1. HfZrO<sub>4</sub> in Pc, Y at the Hf position next to N at the O position (Y<sub>Hf</sub>–N<sub>O</sub>), polar orthorhombic phase, Hf and Zr in alternate (001) planes, charge +3, at a 3-fold site of O, C1 symmetry, local vibrational mode: the highest of 2: DFT (r2SCAN) (remark: its lab check passed, but had no case like this) isotope shift of the harmonic wavenumber (¹⁵N in place of ¹⁴N at the defect's N) -21.3 cm-1, isotope shift of the harmonic wavenumber (¹⁸O in place of ¹⁶O at an O 1.34 Å from the defect's N) -20.8 cm-1
2. quartz-type GeO<sub>2</sub>, Si at the Ge position next to F at the O position (Si<sub>Ge</sub>–F<sub>O</sub>), charge +1, C1 symmetry, local vibrational mode: the 5th highest of 9, in a phonon gap: DFT (r2SCAN) (remark: its lab check passed, but had no case like this) isotope shift of the harmonic wavenumber (³⁰Si in place of ²⁸Si at the defect's Si) -7.1 cm-1